Formula; Space group; Case; Theory; Remark; ΔEf [eV]
CuInSSe; Pmm2, no. 25; Vac_In^× center, supercell size: 32 atoms, reference: pure elements; PBE+D3; doubtful: it includes the strain energy of another functional's geometry; 2.58
Ag3PO4; P-43n, no. 218; Vac_P^× center, supercell size: 32 atoms, reference: pure elements; DFT (PBEsol); -; 11.77
HfGeO4; Cmmm; neutral Ge vacancy, 48-atom cell, from the pure elements; AM05; doubtful: it includes the strain energy of another functional's geometry; 10.60
ZrSnTe; P4/nmm, no. 129; Sn_Zr^× center, supercell size: 24 atoms, reference: pure elements; RPBE; doubtful: it includes the strain energy of another functional's geometry; 2.63
Al3P2As; P3m1; neutral As-on-Al antisite (next to 1 As and 3 P), under -1.2% of biaxial strain in the (0001) plane ({111} on the underlying cubic axes), 24-atom cell, from the pure elements; DFT (PBE); doubtful: it includes the strain energy of another functional's geometry; 2.57
Al4As3Sb; Cm; neutral Sb interstitial, under +1.2% of biaxial strain in the (10-10) plane (on the ordered crystal's own axes), 32-atom cell, from the pure elements; DFT (PBEsol); doubtful; 2.86
Nb2O5; -; neutral O vacancy (site 1 of 5) in a sheet, 28-atom cell, O-rich; DFT (PBE); doubtful: it includes the strain energy of another functional's geometry; 5.61
ordered Mg0.5CdZn0.5SO; Amm2, no. 38; Zn_i^× center, supercell size: 32 atoms, reference: pure elements; DFT (PBE); -; 1.92